Calculated properties

Calculations on an isolated pair of neutral Ag and Bi atoms (lowest electronic state found, relative to the separate atoms) with scalar-relativistic CCSD(T) (remark: not checked against measurements) yield an interaction energy (0.7 Å apart) of 1429.6 eV, an interaction energy (0.8 Å apart) of 852.0 eV, an interaction energy (0.9 Å apart) of 527.2 eV, an interaction energy (1 Å apart) of 336.4 eV and an interaction energy (1.1 Å apart) of 219.1 eV.

Calculations on a two-atom system of uncharged H and Zr in free space (lowest-energy electronic solution found, classical scattering integral over the repulsive part of the pair potential, H impact on Zr at rest, energy as E<sub>lab</sub>) with scalar-relativistic r²SCAN (remark: not checked against measurements) yield a nuclear stopping cross section (at 101 eV) of 2.42 eV Å², a nuclear stopping cross section (at 303 eV) of 3.28 eV Å², a nuclear stopping cross section (at 1011 eV) of 3.60 eV Å² and a nuclear stopping cross section (at 3033 eV) of 3.40 eV Å².

With r²SCAN on rescaled PBEsol geometries, we obtain for a free-standing 0.2 nm thick (111) film of Co in Fm-3m (1 atomic layer) (remark: this method missed its lab check on elements' work functions) a work function of 4.38 eV.

Calculations on C-substituted CoSi<sub>2</sub>(111) (Si-terminated, one Si → C, site depth 4.5 Å) with RPBE on rescaled rev-vdW-DF2 geometries (remark: the same calculation in rev-vdW-DF2 missed its lab check on pure metals; the thin clean slab is slightly more stable with its upper planes slid; a whole plane shifted sideways, so it may depend on the slab's size; in this small cell a structure with slid planes lies lower; reference state: a whole plane shifted sideways, so it may depend on the slab's size) yield a segregation energy (from the like site 6.1 Å deep, negative if this site is favored) of -0.15 eV.

With scalar-relativistic r²SCAN, we obtain for a two-atom system of uncharged C and Ba in free space (lowest-energy electronic solution found) an energy of the next electron configuration found above the lowest (1.8 Å apart) of 0.22 eV and an energy of the next electron configuration found above the lowest (2 Å apart) of 0.45 eV.

With r²SCAN, we obtain for a vacancy of O next to interstitial H in HfZrO4 in Pc (polar orthorhombic phase, Hf and Zr in alternate (001) planes, charge +1, on the O site with 2 Hf at 2.04 to 2.14 Å and 1 Zr at 2.17 Å, atom: Zr with 6 O at 2.03 to 2.23 Å and 1 H at 2.26 Å, 2.3 Å from the defect) (remark: the H fills the vacancy) a Bader charge of Zr (ground state) of 2.63 e and a change in the Bader charge of Zr (from the perfect crystal) of -0.04 e.

Calculations on the breaking of the Y-O bond in a cluster model of Y<sub>2</sub>O<sub>3</sub>, Y(OH)F(H<sub>2</sub>O)-OY(OH)<sub>2</sub>(H<sub>2</sub>O), on reaction with OH⁻ in the aqueous phase (1 M etchant, +3 explicit H2O, hydrolytic cleavage) with PBE0-D3(BJ)/SMD//B3LYP-D4 (remark: this method missed its lab check; the metal has fewer neighbors than in many solids, so may react far more easily than its film; the metal may hold too few waters; ωB97M-V's barriers on metals are below measured ones; forms with a further bridge, which can be much lower, were left out) yield a Gibbs energy barrier at 25 °C (largest rise from the reactants or any minimum reached first) of 31.7 kJ/mol and a log10 of the Eyring rate per bond in s⁻¹ (25 °C, 1 mol/L of etchant) of 7.2.

With a collision-limit estimate on r²SCAN-D4//PBE0-D3(BJ), we obtain for the gas-phase reaction GeMe3Br → GeMe2Br + Me (remark: not checked against measurements) a log10 of an upper bound on the high-pressure rate constant in s⁻¹ (200 °C) of -14.7, a log10 of an upper bound on the high-pressure rate constant in s⁻¹ (300 °C) of -8.9 and a log10 of an upper bound on the high-pressure rate constant in s⁻¹ (400 °C) of -4.8.